DFT results

| compound | case | theory | remark | energy of reaction for passivation, with the atomic chemical potential fixed by H2 molecules and EF at the centre of the GaN band gap (negative if energy is released) [eV] |
|---|---|---|---|---|
| F on N's site with added H near the interface of Al2O3 on GaN(0001) | depth 6.2 Å in the GaN, Ga-polar (0001) face against Al2O3, interface 1 | r²SCAN | one site in one model; not checked against measurements | 0.70 |